Computed values

With r2SCAN+rVV10, we obtain for orthorhombic Tl3I2Br in Cmmm an effective mass of electrons of 0.37 mₑ.
With r2SCAN, we obtain for rhombohedral LiTaN2 in R-3m an effective mass of electrons of 0.57 mₑ.
With r2SCAN, we obtain for tetragonal BiCdO2I in I4mm an effective mass of electrons of 0.31 mₑ.
With r2SCAN+rVV10, we obtain for monoclinic Bi3SbBrCl3 in C2/m an effective mass of electrons of 0.27 mₑ.